First-principles data

Formula	Symmetry	Case	Theory	Result
orthorhombic Zr2TiV6Mn3	Immm	-	r2SCAN	density of states within about 0.4 eV of the Fermi level 0.990 states/eV per atom; shear modulus (Hill average) 42.76 GPa; Young's modulus (Hill average) 118.5 GPa; energy of mixing from TiV2Mn and ZrV2Mn in the Immm structure 3.945 meV/atom; Poisson's ratio (Hill average) 0.386; longitudinal speed of sound in a polycrystal 5.799 km/s
rhombohedral Pt2AuCu	R-3m	(11-20)-oriented surface, 12.4 Å thick	PET-OMAD-S (machine-learned potential)	surface energy 1.88 J/m²